Computed values

a single Rh adatom on Rh(111) with a 3:1 Rh:Bi mixed surface layer was studied in DFT-PBEsol (remark: the added element's arrangement is assumed), where its minimum adatom–Rh distance in the ground-state adsorption geometry equals 2.51 Å, its height h at the preferred adsorption site, above the top atom of the clean surface equals 1.24 Å, its Bader partial charge at the energetically preferred site equals -0.15 e and its absolute Hirshfeld spin moment of the adatom at its most stable site equals 0.00 μB.